{"compound": "Ag substituted at the Ti position in non-crystalline Ti42C17N41", "system": "mean value over the sites sampled", "method": "r2SCAN", "remark": "not checked against measurements; a learned potential made the glass; only 1 site gave a value; sites were chosen for an easy hop of the host's atom", "Em into a neighbouring V_Ti [eV]": 0.45}
{"compound": "Si on Ti's site in amorphous Ti42C17N41", "system": "mean over sites", "method": "RPBE on r²SCAN geometries", "remark": "not checked against measurements; a learned potential made the glass; some hops end in hardly any well; sites were chosen for an easy hop of the host's atom", "Em into a neighbouring V_Ti [eV]": 1.02}
{"compound": "Mo substituted at the Ti position in non-crystalline TiB2", "system": "mean value over the sites sampled", "method": "r2SCAN", "remark": "not checked against measurements; a learned potential made the glass; sites were chosen for an easy hop of the host's atom", "Em into a neighbouring V_Ti [eV]": 2.45}
{"compound": "Ge on Ti's site in amorphous TiN", "system": "mean over sites", "method": "RPBE on r²SCAN geometries", "remark": "not checked against measurements; a learned potential made the glass; some hops don't start from their lowest state; sites were chosen for an easy hop of the host's atom", "Em into a neighbouring V_Ti [eV]": 0.70}
{"compound": "Ag substituted at the Ti position in non-crystalline Ti47N33O20", "system": "mean value over the sites sampled", "method": "RPBE on r²SCAN geometries", "remark": "not checked against measurements; a learned potential made the glass; some hops don't start from their lowest state; only 2 sites gave a value; sites were chosen for an easy hop of the host's atom", "Em into a neighbouring V_Ti [eV]": 0.31}
{"compound": "B on Ti's site in amorphous Ti42C17N41", "system": "mean over sites", "method": "PBEsol on r²SCAN geometries", "remark": "not checked against measurements; a learned potential made the glass; sites were chosen for an easy hop of the host's atom", "Em into a neighbouring V_Ti [eV]": 1.71}
{"compound": "Au substituted at the Ti position in non-crystalline Ti42Si8N50", "system": "mean value over the sites sampled", "method": "PBEsol on r²SCAN geometries", "remark": "not checked against measurements; a learned potential made the glass; some hops don't start from their lowest state; sites were chosen for an easy hop of the host's atom", "Em into a neighbouring V_Ti [eV]": 0.49}
{"compound": "In on Ti's site in amorphous TiN", "system": "mean over sites", "method": "r2SCAN", "remark": "not checked against measurements; a learned potential made the glass; some hops end in hardly any well; sites were chosen for an easy hop of the host's atom", "Em into a neighbouring V_Ti [eV]": 0.46, "Q − Q_self for the vacancy hop, with Ti as the self-diffusing atom (barrier difference less binding) [eV]": -1.05}